First-principles data

PBEsol (partly with r²SCAN force constants) + T-matrix and Boltzmann transport gives a Rh-for-C substitution (RhC) in 4H-SiC (polytype 4H, site C(k), defect charge -1, Rh off-site after relaxation, scattering by free carriers excluded, direction-averaged) (remark: the same calculation in r2SCAN missed its lab check on dopants that give free carriers; the defect's scattering is probably a little low; rough, as it's largely extrapolated to long waves; from a small supercell, whose images affect the defect strongly) a lattice thermal conductivity at 300 K (1e21 defects/cm³) of 45.7 W/(m K).

HSE06 (partly with r²SCAN force constants) + T-matrix and Boltzmann transport gives a Pt-for-Ga substitution (PtGa) in ZnInGaO4 in R3m (ordered model, charge q = 0, spin moment 1 μ_B per defect, n_def = 1×10²⁰ cm⁻³) (remark: the same calculation in r2SCAN missed its lab check; leaves out scattering by the defect's spin or reorientation; the real, disordered material conducts heat much less well) a lattice thermal conductivity at 300 K (perpendicular to c) of 18.4 W/(m K) and a lattice thermal conductivity at 300 K (along c) of 13.7 W/(m K).